BeZnS2 in I-42d, substitutional Ga on the Zn site, 1 in 8 by PBEsol (remark: doubtful) => net spin moment of the cell 0.108 μB, largest spin moment on one atom 0.034 μB
Pd3In in Pm-3m, substitutional Mo on the In site, 1 in 8 by MACE-MPA-0 (machine-learned potential) => substitution energy 0.94 eV
D019 MoIr3 (0001) surface, 8.7 Å film by r2SCAN+SOC => density of states within about 0.2 eV of the Fermi level 0.709 states/eV per atom
Mo2N (100) surface in Pmmn, 4.3 Å film by PBEsol => work function 4.06 eV [experiment: Mo2N (phase not stated): work function 5.33 eV]
Y2N in R-3m, (10-11) surface, 8.9 Å film by PBEsol => surface energy 1.34 J/m²
chalcopyrite CuBS2, substitutional Re on the Cu site, 10% Re by r2SCAN (remark: doubtful: differences from other cells or methods may come from unequal k-meshes, smearings or other settings) => largest spin moment on one atom 0.882 μB
rhombohedral Sb in R-3m, Hf at a substitutional site, 1 in 54 by PET-OMat-S (machine-learned potential) => substitution energy 0.64 eV
face-centered cubic Ir (311) surface, 13.9 Å film by r2SCAN => surface energy 3.16 J/m²
Nb6Zn2MgIn3 in I4mm by r2SCAN => volume 18.1 Å³ per atom
Cs2Cu2SSe in Amm2 by HSE06 => lattice constant a 5.234 Å, lattice constant b 5.449 Å, lattice constant c 15.27 Å
SnGe2 (110) surface in Cmcm, 8.2 Å film, hydrogen-capped by PBEsol => electron affinity 3.68 eV
laurionite-type SrHOI (010) surface, 10.5 Å film by HISS => calculated band gap 4.71 eV